Computed values

Ga1 Ge1 Sn1 Y2 (P2₁/m, No. 11), neutral vacancy on the Y sublattice (VY), 30-atom cell; rev-vdW-DF2; DOS near EF (about ±0.4 eV): 0.585 states/eV per atom
L12 TiPt3 (Pm-3m); r2SCAN+SOC; DOS near EF (about ±0.4 eV): 0.639 states/eV per atom